MoCr10C3 (space group Fm-3m) was studied in r²SCAN, where its volume per atom equals 11.2 A^3/atom.